DFT results

According to r2SCAN meta-GGA, a (1 0 0)-oriented K<sub>3</sub>AuGe<sub>4</sub> surface [Pmmn, #59] (9.9 Å film) has an electron affinity (EA) of 2.87 eV.

At the DFT (PBEsol) level, a (1 1 1)-oriented cubic barium chloride surface [Fm-3m, #225] (12.5 Å film) shows an electron affinity (EA) of 1.67 eV.